compound  functional  remark  result
glassy Fe₀.₆₇B₀.₂₈C₀.₀₅  r2SCAN  a learned potential made the glass  harmonic heat capacity (100 K) 0.225 J/(g K); harmonic heat capacity (150 K) 0.335 J/(g K); harmonic heat capacity (200 K) 0.409 J/(g K); harmonic heat capacity (250 K) 0.459 J/(g K); harmonic heat capacity (300 K) 0.494 J/(g K); harmonic heat capacity (400 K) 0.536 J/(g K)
silicon aluminum calcium oxynitride glass (Al/(Si+Al+Ca) = 0.24, Ca/(Si+Al+Ca) = 0.15, N/(N+O) = 0.16)  r2SCAN+rVV10  a learned potential made the glass  harmonic heat capacity (100 K) 0.253 J/(g K); harmonic heat capacity (150 K) 0.407 J/(g K); harmonic heat capacity (200 K) 0.537 J/(g K); harmonic heat capacity (250 K) 0.645 J/(g K); harmonic heat capacity (300 K) 0.735 J/(g K); harmonic heat capacity (400 K) 0.867 J/(g K)
amorphous Fe62B33W5  r2SCAN  a learned potential made the glass  harmonic heat capacity (500 K) 0.484 J/(g K); harmonic heat capacity (600 K) 0.495 J/(g K)
an amorphous solid of 25.0% Na2O, 75.0% SiO2 by moles  r2SCAN+rVV10  a learned potential made the glass  harmonic heat capacity (100 K) 0.349 J/(g K); harmonic heat capacity (150 K) 0.511 J/(g K); harmonic heat capacity (200 K) 0.636 J/(g K); harmonic heat capacity (250 K) 0.735 J/(g K); harmonic heat capacity (300 K) 0.816 J/(g K); harmonic heat capacity (400 K) 0.936 J/(g K)
Si–B–N glass (11 at.% Si, 80 at.% B and 9 at.% N, 1.850 g/cc)  r2SCAN+rVV10  a learned potential made the glass  harmonic heat capacity (500 K) 1.47 J/(g K); harmonic heat capacity (600 K) 1.58 J/(g K)
Hf₀.₇₂Ti₀.₂₈O₂ glass  r2SCAN+rVV10  a learned potential made the glass  harmonic heat capacity (500 K) 0.382 J/(g K); harmonic heat capacity (600 K) 0.395 J/(g K)
Sn₀.₇₇Zn₀.₂₃Ox glass  r2SCAN+rVV10  a learned potential made the glass  harmonic heat capacity (100 K) 0.167 J/(g K); harmonic heat capacity (150 K) 0.247 J/(g K); harmonic heat capacity (200 K) 0.310 J/(g K); harmonic heat capacity (250 K) 0.356 J/(g K); harmonic heat capacity (300 K) 0.391 J/(g K); harmonic heat capacity (400 K) 0.434 J/(g K)
Ge₀.₀₅Si₀.₀₇Te₀.₆₁Se₀.₂₇ glass  r2SCAN+rVV10  a learned potential made the glass  harmonic heat capacity (500 K) 0.234 J/(g K); harmonic heat capacity (600 K) 0.235 J/(g K)
Si-H-N glass (20 at.% H and 12 at.% N, balance Si, 2.154 g/cc)  r2SCAN+rVV10  a learned potential made the glass  harmonic heat capacity (500 K) 0.967 J/(g K); harmonic heat capacity (600 K) 1.01 J/(g K)
amorphous In11Ag7Se52Te30  r2SCAN+rVV10  a learned potential made the glass  harmonic heat capacity (500 K) 0.248 J/(g K); harmonic heat capacity (600 K) 0.249 J/(g K)
amorphous Si50Ba25P25 oxide  r2SCAN+rVV10  a learned potential made the glass  harmonic heat capacity (100 K) 0.234 J/(g K); harmonic heat capacity (150 K) 0.332 J/(g K); harmonic heat capacity (200 K) 0.411 J/(g K); harmonic heat capacity (250 K) 0.476 J/(g K); harmonic heat capacity (300 K) 0.531 J/(g K); harmonic heat capacity (400 K) 0.614 J/(g K)
Ge₀.₄₉Sb₀.₁₅S₀.₃₆ glass  r2SCAN+rVV10  a learned potential made the glass  harmonic heat capacity (500 K) 0.371 J/(g K); harmonic heat capacity (600 K) 0.374 J/(g K)
amorphous In80Zr12Hf8 oxide  r2SCAN+rVV10  a learned potential made the glass  harmonic heat capacity (100 K) 0.162 J/(g K); harmonic heat capacity (150 K) 0.235 J/(g K); harmonic heat capacity (200 K) 0.291 J/(g K); harmonic heat capacity (250 K) 0.331 J/(g K); harmonic heat capacity (300 K) 0.360 J/(g K); harmonic heat capacity (400 K) 0.395 J/(g K)
amorphous Ni50B40Mo10  r2SCAN  a learned potential made the glass  harmonic heat capacity (100 K) 0.205 J/(g K); harmonic heat capacity (150 K) 0.304 J/(g K); harmonic heat capacity (200 K) 0.375 J/(g K); harmonic heat capacity (250 K) 0.424 J/(g K); harmonic heat capacity (300 K) 0.459 J/(g K); harmonic heat capacity (400 K) 0.502 J/(g K)
Nb₀.₃₆W₀.₃₆Ta₀.₂₈O₂.₆₈ glass  r2SCAN+rVV10  a learned potential made the glass; the cells have voids  harmonic heat capacity (100 K) 0.155 J/(g K); harmonic heat capacity (150 K) 0.224 J/(g K); harmonic heat capacity (200 K) 0.277 J/(g K); harmonic heat capacity (250 K) 0.318 J/(g K); harmonic heat capacity (300 K) 0.348 J/(g K); harmonic heat capacity (400 K) 0.390 J/(g K)
amorphous In7Se69Te24  r2SCAN+rVV10  a learned potential made the glass  harmonic heat capacity (500 K) 0.264 J/(g K); harmonic heat capacity (600 K) 0.265 J/(g K)
amorphous Zr72Ti18N10  r2SCAN  a learned potential made the glass; some cells are partly ordered  harmonic heat capacity (100 K) 0.207 J/(g K); harmonic heat capacity (150 K) 0.256 J/(g K); harmonic heat capacity (200 K) 0.281 J/(g K); harmonic heat capacity (250 K) 0.295 J/(g K); harmonic heat capacity (300 K) 0.304 J/(g K); harmonic heat capacity (400 K) 0.314 J/(g K)
Al₀.₆₈Y₀.₃₂O₁.₅ glass  r2SCAN+rVV10  a learned potential made the glass  harmonic heat capacity (100 K) 0.209 J/(g K); harmonic heat capacity (150 K) 0.342 J/(g K); harmonic heat capacity (200 K) 0.453 J/(g K); harmonic heat capacity (250 K) 0.541 J/(g K); harmonic heat capacity (300 K) 0.609 J/(g K); harmonic heat capacity (400 K) 0.701 J/(g K)
silicon oxynitride glass (N/(N+O) = 0.56)  r2SCAN+rVV10  a learned potential made the glass  harmonic heat capacity (100 K) 0.188 J/(g K); harmonic heat capacity (150 K) 0.340 J/(g K); harmonic heat capacity (200 K) 0.478 J/(g K); harmonic heat capacity (250 K) 0.599 J/(g K); harmonic heat capacity (300 K) 0.702 J/(g K); harmonic heat capacity (400 K) 0.857 J/(g K)
Ge₀.₅Te₀.₂₃S₀.₂₇ glass  r2SCAN+rVV10  a learned potential made the glass  harmonic heat capacity (100 K) 0.225 J/(g K); harmonic heat capacity (150 K) 0.271 J/(g K); harmonic heat capacity (200 K) 0.295 J/(g K); harmonic heat capacity (250 K) 0.308 J/(g K); harmonic heat capacity (300 K) 0.316 J/(g K); harmonic heat capacity (400 K) 0.324 J/(g K)
Si₀.₇₇Zr₀.₂₃O₂ glass  r2SCAN+rVV10  a learned potential made the glass  harmonic heat capacity (500 K) 0.807 J/(g K); harmonic heat capacity (600 K) 0.855 J/(g K)
amorphous Ge22As19Se31Te28  r2SCAN+rVV10  a learned potential made the glass  harmonic heat capacity (100 K) 0.199 J/(g K); harmonic heat capacity (150 K) 0.233 J/(g K); harmonic heat capacity (200 K) 0.250 J/(g K); harmonic heat capacity (250 K) 0.258 J/(g K); harmonic heat capacity (300 K) 0.263 J/(g K); harmonic heat capacity (400 K) 0.269 J/(g K)
glassy Co₀.₇₅Hf₀.₁₉Ga₀.₀₆  r2SCAN  a learned potential made the glass  harmonic heat capacity (100 K) 0.184 J/(g K); harmonic heat capacity (150 K) 0.236 J/(g K); harmonic heat capacity (200 K) 0.262 J/(g K); harmonic heat capacity (250 K) 0.275 J/(g K); harmonic heat capacity (300 K) 0.283 J/(g K); harmonic heat capacity (400 K) 0.291 J/(g K)
Zr₀.₅Nb₀.₃La₀.₂O₂.₀₅ glass  r2SCAN+rVV10  a learned potential made the glass  harmonic heat capacity (100 K) 0.181 J/(g K); harmonic heat capacity (150 K) 0.274 J/(g K); harmonic heat capacity (200 K) 0.345 J/(g K); harmonic heat capacity (250 K) 0.397 J/(g K); harmonic heat capacity (300 K) 0.434 J/(g K); harmonic heat capacity (400 K) 0.482 J/(g K)
Ni₀.₅₄Zr₀.₁₉N₀.₂₇ glass  r2SCAN  a learned potential made the glass; the alloy has partly unmixed  harmonic heat capacity (500 K) 0.443 J/(g K); harmonic heat capacity (600 K) 0.451 J/(g K)
Ge₀.₃Ga₀.₂₅Sn₀.₂₅W₀.₂O₂.₀₇₅ glass  r2SCAN+rVV10  a learned potential made the glass  harmonic heat capacity (100 K) 0.174 J/(g K); harmonic heat capacity (150 K) 0.254 J/(g K); harmonic heat capacity (200 K) 0.315 J/(g K); harmonic heat capacity (250 K) 0.363 J/(g K); harmonic heat capacity (300 K) 0.400 J/(g K); harmonic heat capacity (400 K) 0.450 J/(g K)
Sn₀.₅₂Ga₀.₂₈In₀.₂O₁.₇₆ glass  r2SCAN+rVV10  a learned potential made the glass  harmonic heat capacity (100 K) 0.164 J/(g K); harmonic heat capacity (150 K) 0.246 J/(g K); harmonic heat capacity (200 K) 0.310 J/(g K); harmonic heat capacity (250 K) 0.358 J/(g K); harmonic heat capacity (300 K) 0.393 J/(g K); harmonic heat capacity (400 K) 0.439 J/(g K)
glassy Ni₀.₅W₀.₂₈B₀.₂₂  r2SCAN  a learned potential made the glass  harmonic heat capacity (100 K) 0.145 J/(g K); harmonic heat capacity (150 K) 0.195 J/(g K); harmonic heat capacity (200 K) 0.226 J/(g K); harmonic heat capacity (250 K) 0.245 J/(g K); harmonic heat capacity (300 K) 0.258 J/(g K); harmonic heat capacity (400 K) 0.274 J/(g K)
silicon boron aluminum oxynitride glass (B/(Si+B+Al) = 0.31, Al/(Si+B+Al) = 0.12, N/(N+O) = 0.15)  r2SCAN+rVV10  a learned potential made the glass  harmonic heat capacity (100 K) 0.262 J/(g K); harmonic heat capacity (150 K) 0.418 J/(g K); harmonic heat capacity (200 K) 0.554 J/(g K); harmonic heat capacity (250 K) 0.671 J/(g K); harmonic heat capacity (300 K) 0.771 J/(g K); harmonic heat capacity (400 K) 0.926 J/(g K)
Zr₀.₈₄Al₀.₁₆O₁.₉₂ glass  r2SCAN+rVV10  a learned potential made the glass  harmonic heat capacity (100 K) 0.179 J/(g K); harmonic heat capacity (150 K) 0.287 J/(g K); harmonic heat capacity (200 K) 0.374 J/(g K); harmonic heat capacity (250 K) 0.438 J/(g K); harmonic heat capacity (300 K) 0.485 J/(g K); harmonic heat capacity (400 K) 0.545 J/(g K)
Ge₀.₁₃Si₀.₂Sb₀.₂₅Se₀.₄₂ glass  r2SCAN+rVV10  a learned potential made the glass  harmonic heat capacity (100 K) 0.203 J/(g K); harmonic heat capacity (150 K) 0.245 J/(g K); harmonic heat capacity (200 K) 0.269 J/(g K); harmonic heat capacity (250 K) 0.284 J/(g K); harmonic heat capacity (300 K) 0.292 J/(g K); harmonic heat capacity (400 K) 0.302 J/(g K)
silicon aluminum yttrium oxynitride glass (Al/(Si+Al+Y) = 0.24, Y/(Si+Al+Y) = 0.22, N/(N+O) = 0.18)  r2SCAN+rVV10  a learned potential made the glass  harmonic heat capacity (100 K) 0.218 J/(g K); harmonic heat capacity (150 K) 0.350 J/(g K); harmonic heat capacity (200 K) 0.460 J/(g K); harmonic heat capacity (250 K) 0.551 J/(g K); harmonic heat capacity (300 K) 0.625 J/(g K); harmonic heat capacity (400 K) 0.732 J/(g K)